Simulation summary

ZnInAsTe [I2₁2₁2₁]; r2SCAN+rVV10; net moment 0.0 μB/atom
Cd₄Te₃S [R3m]; DFT-r2SCAN; net moment 0.0 μB/atom